Simulation summary

| crystal | symmetry | functional | result |
|---|---|---|---|
| Na2ReF6 | P42/mnm | HSE06 | calculated lowest direct bandgap 5.43 eV |
| CsRb2InP2 | Ibam, no. 72 | r²SCAN+rVV10 | Vzz at the Cs nucleus -17.6 ×10²¹ V/m²; η of the EFG at Cs 0.30; abs(CQ) for Cs 1.46 MHz; highest ν_NQR(Cs) 0.309 MHz; Vzz at the Rb nucleus -7.51 ×10²¹ V/m²; η of the EFG at Rb 0.54 |
| Sr2RhF7 | P21/c, no. 14 | r2SCAN | density-of-states mass of conduction electrons 7.8 m_e; effective density of states in the conduction band at 300 K 5.4e+20 cm⁻³; energy separation to the next conduction band 0.00 eV; DOS effective mass m*_DOS (holes) 30 m_e; NV (300 K) 4.1e+21 cm⁻³; energy separation between the two highest valence bands 0.00 eV |
| příbramite (CuSbSe2) | Pnma | r²SCAN+rVV10 | mean Bader effective charge QB of Cu 0.43 e; mean Bader effective charge QB of Sb 0.91 e; mean Bader effective charge QB of Se -0.67 e |